Ba₂TiNbS₆ (101̄0) in P3̄m1, trigonal, 17.5 Å thick layer by WC => density of states within about 0.2 eV of the Fermi level 0.109 states/eV per atom
GaSn in P6₃/mmc, hexagonal by DFT-LDA => density of states within about 0.2 eV of the Fermi level 0.486 states/eV per atom, mean Fermi velocity 10.93 10⁵ m/s
SnPb₂CGe₂ in I4̄m2, tetragonal by DFT (PBE) => density of states within about 0.2 eV of the Fermi level 0.289 states/eV per atom
CsMn₂P₂ (101) in I4/mmm, tetragonal, 3.7 Å thick layer by DFT (PBE) (remark: doubtful) => density of states within about 0.2 eV of the Fermi level 0.291 states/eV per atom, spin polarisation near the Fermi level -37.35 %
VS₂ in P3̄m1, trigonal, freestanding sheet, N = 2 layers by LDA (VWN) => density of states within about 0.2 eV of the Fermi level 0.688 states/eV per atom
ε-FeSi-type NiSi by DFT (PBEsol) => density of states within about 0.2 eV of the Fermi level 0.332 states/eV per atom
Co3Au in Pm-3m, (111) surface, 4.2 Å film by DFT (PBEsol) (remark: doubtful) => density of states within about 0.2 eV of the Fermi level 0.673 states/eV per atom, spin polarisation near the Fermi level -42.19 %
Ti2SiGe in C2/m, (010) surface, 9.1 Å film by DFT-LDA => density of states within about 0.2 eV of the Fermi level 0.933 states/eV per atom
CaFeCoP2 in I-4m2 by r2SCAN meta-GGA => density of states within about 0.2 eV of the Fermi level 0.411 states/eV per atom
Zr₄CuHg (101) in P4/mmm, tetragonal, 9.3 Å thick layer by DFT (PBE) => density of states within about 0.2 eV of the Fermi level 1.041 states/eV per atom
LaIr₂As₂ in P4/nmm, tetragonal by PW91 => density of states within about 0.2 eV of the Fermi level 0.578 states/eV per atom
Ti5Nb in Cm, (010) surface, 7.1 Å film by optB88-vdW => density of states within about 0.2 eV of the Fermi level 1.450 states/eV per atom